Computed values

Formula & System & Functional & Remark & Result \\
\hline
bare RuAl(110) & C atom (in CO; bonded to O, and to 2 Ru of the surface) of reacted tricarbonyl(2,3-dimethylbutadiene)ruthenium (split into C8H10O2Ru (on Al and Ru) and CO (on Ru)), coverage 1.00 per nm² & r²SCAN on r²SCAN+rVV10 geometries & other products may be lower & ground-state Bader charge of C 0.54 e; net Bader charge of the core-ionized carbon atom, core-hole charge included -0.13 e; gain in QTAIM electron population of the adsorbate due to the core hole (exaggerates the charge transfer) 1.12 \\
NH3 adsorbed on Co(0001), with a full layer of H in fcc hollows & coverage 1.19 per nm², intact & RPBE & not checked against measurements & E$_{ads}$ (negative for stable adsorption) -0.02 eV \\
bare Mo(110) & reaction MoO2(acac)2 → MoO2(acac)2* (between the inhibitors; MoO2(acac)2 = bis(acetylacetonato)dioxomolybdenum) at a full inhibitor layer of bis(dimethylamino)dimethylsilane (bound by SiMe2(NMe2)2 → SiC6H17N2* + ½ H2; 2.0 per nm²), 1.54 nm² cell & r²SCAN+rVV10 & not checked against measurements; the adsorbed precursor is ionized, so this holds only at about one per cell; the inhibitors move aside, over an unknown barrier; the top may be a constrained point on the way into the layer & reaction barrier from the adsorbed state 1.13 eV \\
one Ti adatom on freestanding monolayer h-BN with a single V_B, in-plane lattice expanded by 2% biaxially & - & r²SCAN+rVV10 & this method missed its lab check & E$_{sheet}$ + E$_{free}$ atom − E$_{sheet}$+atom at the most stable site 11.56 eV; energy at the top of the pass-through barrier, relative to the atom far from the sheet -10.52 eV; energy change on moving one Ti atom from the bulk to its most stable site -6.69 eV; formation energy of the pass-through transition state, referenced to bulk Ti -5.65 eV; energy of the lowest-energy site referenced to the adatom on the pristine sheet -10.63 eV; energy change from an adatom on the pristine sheet to the transition state for crossing the sheet -9.59 eV \\
gas-phase dissociative ionization e⁻ + SnMe(OMe)2 → SnMe(OMe) + OCH3⁺ (rearranged) + 2 e⁻ & - & r²SCAN-D4//ωB97X-D3(BJ) & not checked against measurements & thermodynamic energy threshold E$_{thr}$ at 0 K 9.26 eV \\
gas-phase abstraction Ru(chd)(CO)3 + H → Ru(cyclo[CH2CHCHCHCHCH])(CO)3 + H2 & chd: 1,3-cyclohexadiene & r²SCAN-D4//ωB97X-D3(BJ) & the same calculation in ωB97M-V missed its lab check on activation energies & enthalpy of the doublet transition state relative to the separated reactants at 298 K -17.1 kJ mol⁻¹ \\
a free-standing (110) film of 8 cation layers cut from monoclinic (P21/c) ZrO2 & with 1 × (3 O replaced by 2 N) on each face per 39 Å² cell & HSE06 on r²SCAN+rVV10 geometries & not checked against measurements & surface energy σ (mean of both faces, relative to the crystal and free NH3 and H2O at 0 K) 3.23 J/m²; excess energy over the bulk monoclinic (P21/c) polymorph and free NH$_{3}$ and H$_{2}$O molecules at 0 K 972.3 meV per cation; energy of the substituted film plus released H$_{2}$O minus that of the bare film plus consumed NH$_{3}$, per 3 O replaced by 2 N 4.481 eV; unsigned vacuum potential jump ΔV$_{vac}$ between opposite faces 0.01 eV; Δ(E$_{vac}$ − E$_{VBM}$) relative to the bare film (bulk VBM, mean of the two faces) -0.24 eV \\
NH$_{3}$/OH:4H-SiC(0001), with each top-layer Si bonded to a single OH & non-dissociative adsorption, θ = 1.02 nm⁻² & r²SCAN+rVV10 & an idealized termination & energy cost of deforming the surface to its adsorbed geometry 0.31 eV; energy cost of distorting the adsorbate from its free geometry to its adsorbed geometry 0.01 eV; interaction energy of the strained adsorbate and surface in the distortion/interaction analysis -0.78 eV; ΔE$_{c}$,nl on adsorption (nonlocal dispersion term) -0.11 eV; ΔZPVE upon adsorption 0.10 eV; highest harmonic wavenumber of the adsorbate 3614 cm^-1 \\
Cl-for-Al substitution at the Σ5 (310)[001] symmetric tilt grain boundary in NiAl of CsCl type & one segregated atom for every 0.78 nm² of boundary & RPBE & not checked against measurements; the solute relaxes over 1 Å off that site & energy of the solute at its most stable segregation site minus that on a substitutional site in bulk NiAl -1.83 eV \\
In$_{2}$O$_{3}$:H (Ia-3, [H] = 9.5×10²⁰ cm⁻³, 2.08% of O sites) & periodic charge-neutral doping, pristine r2SCAN lattice constants, SOC not included & HSE06 on r²SCAN geometries & not checked against measurements & E$_{F}$ − E$_{C}$ (undoped host with the same number of electrons in jellium) 1.230 eV \\
dissociation of adsorbed CoI$_{2}$ into adsorbed CoI and I on the Al/Co-terminated CoAl(110) surface & - & RPBE//rev-vdW-DF2 & this method puts whole depositions too far uphill; the program warned about an electronic state & reaction energy with each species adsorbed separately -0.21 eV \\
cuprite (Cu$_{2}$O) & Ti at the Cu position (Ti$_\text{Cu}$) & r²SCAN with HSE06 band edges & a further charge may be stable; this method missed its lab check & max. stable charge state q 2 e; q$_{min}$ (lowest stable charge state) 0.00 e \\